At the PBEsol, quasi-harmonic to first order level, cubic ThGe in Fm-3m shows a linear thermal expansivity α averaged from 300 K to 1000 K using the PBEsol functional of 7.2 ×10⁻⁶ K⁻¹, an average linear thermal expansion coefficient at 300 K (PBEsol) of 7.0 ×10⁻⁶ K⁻¹, a PBEsol Grüneisen parameter γ at 300 K of 1.31 and a PBEsol temperature derivative of pressure at constant volume at 300 K of 1.94 MPa/K. At the PBEsol, quasi-harmonic to first order level, cubic Au2TiAl in Fm-3m shows a linear thermal expansivity α averaged from 300 K to 1000 K using the PBEsol functional of 14.8 ×10⁻⁶ K⁻¹, an average linear thermal expansion coefficient at 300 K (PBEsol) of 14.3 ×10⁻⁶ K⁻¹ and a PBEsol Grüneisen parameter γ at 300 K of 2.68.